Simulation summary

With DFT-PBEsol, we obtain for polar orthorhombic Hf0.5Zr0.5O2 (space group 29) with cation-site Er at 6.25% and compensating O vacancies on 1.56% of the O sublattice (film orientation (001), biaxial strain +2%, alloy model: one Hf15Zr15Er2O63 SQS, domain state: single, tensor axes: 1 = long axis, 3 = P direction from the fluorite reference) (remark: not checked against measurements) an elastic constant C11 of 255 GPa, an elastic constant C22 of 345 GPa, an elastic constant C33 of 334 GPa, an elastic constant C23 of 107 GPa, an elastic constant C13 of 79 GPa and an elastic constant C12 of 83 GPa.

With RPBE ΔSCF on r2SCAN+rVV10 geometries, we obtain for an O atom (in CH2O; bonded to C, and to 2 Mo of the surface) of the adsorbed product of the step OMe* → H2C=O* + H* (earlier: OMe is adsorbed alone) on bare Mo(110) (coverage 0.89 per nm²) (remark: not checked against measurements; the product may have lower forms) a core-level O 1s binding-energy shift (relative to O bonded to H and C in gaseous MeOH, after adding the adsorbate-free surface's work function) of -3.38 eV.